{"formula": "tetragonal MnAu3Zn2", "sg": "P4/mmm", "xc": "r²SCAN", "calculated electronic band gap E_g with SOC included [eV]": 0.00}
{"formula": "orthorhombic HfPtGe", "sg": "Pnma", "xc": "HSE06", "calculated electronic band gap E_g with SOC included [eV]": 0.00}
{"formula": "tetragonal PtInTeO6", "sg": "P42nm", "xc": "HSE06", "calculated electronic band gap E_g with SOC included [eV]": 0.00}
{"formula": "tetragonal Ti5Zn2Sn", "sg": "I4/mmm", "xc": "r²SCAN", "calculated electronic band gap E_g with SOC included [eV]": 0.00}